Computed values

compound; symmetry; case; functional; remark; surface energy [J/m²]
tetragonal Al2 Nb1 Ru1 Ti1; I4mm; (110) slab, 4.3 Å film; LDA; doubtful: it includes the strain energy of another functional's geometry; 2.1